tetragonal ordered TlI$_{0.2}$Br$_{0.8}$ (I4/mmm) was studied in r²SCAN+rVV10, where its 6s orbital population per Tl atom (occupied states) equals 2.0, its mean energy of the filled thallium 6s states measured from the valence band edge equals -4.39 eV, its 6p orbital population per Tl atom (occupied states) equals 0.8, its 5p orbital population per I atom (occupied states) equals 5.2, its mean energy of the filled iodine 5p states measured from the valence band edge equals -2.10 eV and its 4p orbital population per Br atom (occupied states) equals 5.4.